Computed values

LiMg6MnO8 (P4/mmm), H substituting for O (next to 6 Mg), 1 in 16 by HSE06 → cell spin magnetic moment 9 μB, maximum spin magnetic moment on a single atom 3.788 μB
ordered SnS1.5Se0.5 (Pmn21), sheet, 1 layer thick by LDA (remark: doubtful) → ionization potential (IP) 6.38 eV
ordered CoGa0.5Al0.5 (P4/mmm), (110)-oriented surface, film thickness 4.0 Å by LDA (remark: doubtful: it includes the strain energy of another functional's geometry) → surface energy σ 2.51 J m⁻²
ordered Ta0.5Nb0.5N (Imm2), V_Ta^{×}, simulation box of 32 atoms by PBE → mean radial shift ⟨Δr⟩ of the defect's first neighbours (negative if inward) 0.119 Å, maximum host-atom displacement Δr_max 0.144 Å
HfNi3 (P63/mmc), (0001) surface, 8.6 Å film by RPBE (remark: doubtful: it includes the strain energy of another functional's geometry) → surface energy σ 2.14 J m⁻²
Cd5S3Se2 (Cm), neutral Se vacancy (site 2 of 2), 30-atom cell by PBE → mean radial shift ⟨Δr⟩ of the defect's first neighbours (negative if inward) -0.321 Å, maximum host-atom displacement Δr_max 0.554 Å
Co2 Fe1 Ni1 (P4/mmm) by MACE-MPA-0 (machine-learned potential) → arithmetic mean of the Voigt and Reuss shear moduli 78.97 GPa, Young's modulus (Voigt–Reuss–Hill average) 205.9 GPa, c11 241.3 GPa, c12 154.2 GPa, c13 143.8 GPa, c33 211.7 GPa
C2 Si1 Ta1 (P63mc) by PET-MAD-S 1.6 (machine-learned potential) → B_0 207 GPa
Nb1 Te4 W1 (Cm) by rVV10 → average layer spacing d_avg 6.967 Å
ullmannite (NiSbS), (001)-oriented surface, film thickness 8.8 Å by PBE → density of electronic states g(E) within roughly 0.2 eV on either side of the Fermi level 0.448 states/eV per atom
Ag2Se (P212121), (100) surface, 9.0 Å film by HSE03 → ionization potential (IP) 5.83 eV
NbW3S2Se6 (P3m1), Te substituting for Se (site 1 of 6), 1 in 18 by LDA → density of electronic states g(E) within roughly 0.4 eV on either side of the Fermi level 0.246 states/eV per atom
LiCoAs (P4/nmm), (001) surface, 12.1 Å film by PBE → density of electronic states g(E) within roughly 0.2 eV on either side of the Fermi level 0.735 states/eV per atom
half-Heusler TaRuSb, W_Ta, substitution level 1/8 by r2SCAN (remark: doubtful: it includes the strain energy of another functional's geometry) → substitution energy E_sub 2.13 eV
PtCuSn2 (P-3m1), (10-10) surface, 14.1 Å film by LDA (remark: doubtful: the k-mesh, or the interpolation on it, may be too coarse) → density of electronic states g(E) within roughly 0.2 eV on either side of the Fermi level 0.398 states/eV per atom
Ru2 Ta1 Ti1 (P4/mmm), Ta_Ru^{×}, 32-atom supercell, referenced to the pure elements by MACE-MPA-0 (machine-learned potential) → formation energy E_f 0.92 eV
C2 Nb2 Ta1 Ti1 (P3m1), Nb_Ta^{×}, simulation box of 24 atoms by PBEsol → density of electronic states g(E) within roughly 0.4 eV on either side of the Fermi level 0.604 states/eV per atom
TiO2(B), N_O (site 3 of 4), 6.25% N-doped by r2SCAN → cell spin magnetic moment 1 μB, maximum spin magnetic moment on a single atom 0.588 μB
Ru, (0001) film, about 9 Å thick, with palladium in place of the outermost ruthenium by PBE → work function Φ 5.06 eV
Ge1 Hf1 O8 Ti1 Zr1 (I-4) by PBEsol → formation energy per atom -3.06 eV per atom
Cd4 Mg1 S1 Te4 (Cm), V_Te^{×} (site 2 of 4), simulation box of 30 atoms by HSE06@PBE → theoretical widest DOS gap near the Fermi level E_F 1.972 eV, theoretical energy of the lowest unoccupied state relative to the highest occupied state 1.972 eV
Al2SeS (Pmn21), (100) surface, 7.5 Å film by HSE06@PBE → electron affinity χ 3.69 eV
N2 W1 Zr1 (P-6m2), (11-20)-oriented surface, film thickness 7.3 Å by r2SCAN (remark: doubtful: it includes the strain energy of another functional's geometry) → surface energy σ 1.01 J m⁻²
Bi3SbTe6 (Cm), sheet, 3 layers by LDA → ionization potential (IP) 5.09 eV